Task: estimate the hybrid DFT (HSE06) result for TiSrP2O8 (P-3) (remark: without LO-TO splitting).
Answer: ω_max(Γ) 1224 cm^-1

Task: estimate the DFT-PBEsol result for GaInNAs (Pmn21) (remark: without LO-TO splitting).
Answer: ω_max(Γ) 548 cm^-1

Task: estimate the DFT-PBEsol result for In4NP3 (R3m) (+3% (0001) biaxial strain) (remark: without LO-TO splitting).
Answer: ω_max(Γ) 487 cm^-1

Task: estimate the PET-OMAD-S+D3(BJ) (machine-learned potential) result for AlBiTe3 (P21/m) (remark: without LO-TO splitting).
Answer: ω_max(Γ) 385 cm^-1

Task: estimate the DFT (r2SCAN) result for ZnVCaF6 (P312) (remark: without LO-TO splitting).
Answer: ω_max(Γ) 452 cm^-1

Task: estimate the MACE-MPA-0 (machine-learned potential) result for LaSb2O4Br (P4/mmm) (remark: without LO-TO splitting).
Answer: ω_max(Γ) 505 cm^-1

Q: What does rev-vdW-DF2 give for silver metaborate (C2/c) (remark: without LO-TO splitting)?
A: The ω_max(Γ) is 1206 cm^-1.

Q: What does vdW-DF-cx give for Li2AuBr (Fm-3m) (remark: without LO-TO splitting)?
A: The ω_max(Γ) is 279 cm^-1.